Calculated properties

Within HISS + one-dimensional multiphonon theory with HSE06 coupling, a Zr_Hf center in monoclinic HfO2 (total spin moment of 0 μB in the 0 charge state and 1 μB in the -1 charge state) (remark: near or past the s-wave limit, so it only shows fast capture; such values missed their lab check badly, and real capture can be far faster) is found to have a direct non-radiative multiphonon capture cross-section for electrons at 300 K, defect initially in charge state 0 of 3.6e-15 cm².